Calculated properties

formula & space group & theory & E$_{vac}$ − E$_{VBM}$ [eV] \\
\hline
BeTe(110) & No. 216 & r2SCAN+rVV10 & 5.5 \\